Q: What does mBEEF give for rock-salt SrS (space group Fm-3m) (uniaxial [111] strain of +1.6%, laterally clamped)?
A: The energy relative to the unstrained cell is 1.571 meV/atom and the uniaxial stress, positive in tension is 1.403 GPa.

Q: What does r2SCAN give for LaAu<sub>4</sub> (space group I4/mmm)?
A: The lattice constant a is 6.650 Å, the lattice constant c is 4.916 Å, the density is 14.16 g/cm³ and the mean distance to the nearest neighbour is 2.775 Å.

Q: What does LDA give for Mg<sub>3</sub>BN<sub>3</sub> (space group P4/mmm) (at 16 gigapascals)?
A: The calculated smallest direct gap is 0.435 eV.

Q: What does r2SCAN+D3(BJ) give for CsRb2MgBr5 (space group Immm) (+0.75% biaxial strain in the (100) plane)?
A: The lowest optical phonon at the zone centre (negative if imaginary) is 41.21 cm⁻¹, the mean electronic relative permittivity is 2.677 and the long-wavelength refractive index (mean over directions) is 1.636.